First-principles data

When MoCl4 adsorbed on the Mo(110) surface is calculated with detailed balance with unit sticking on r²SCAN+rVV10//rev-vdW-DF2 (remark: the same calculation in rev-vdW-DF2 missed its lab check on binding energies; some starts fell apart, so it may be short-lived), the log10 of the desorption rate constant in s⁻¹ (200 °C) is -43.9, the log10 of the desorption rate constant in s⁻¹ (300 °C) is -33.1 and the log10 of the desorption rate constant in s⁻¹ (400 °C) is -25.5.
When SiHCl3 adsorbed on Si-terminated t-WSi2(112) is calculated with detailed balance with unit sticking on optB88-vdW//rev-vdW-DF2 (remark: the same calculation in rev-vdW-DF2 missed its lab check on binding energies), the log10 of the desorption rate constant in s⁻¹ (200 °C) is 11.2, the log10 of the desorption rate constant in s⁻¹ (300 °C) is 11.9 and the log10 of the desorption rate constant in s⁻¹ (400 °C) is 12.4.